Calculated properties

Calculations on a (010) slab of Ir2MnTe6 (about 8 Å thick (on the ordered crystal's own axes), with Rh for the outermost Ir) with DFT-HSE06 (remark: doubtful) yield an electron work function of 4.9 eV.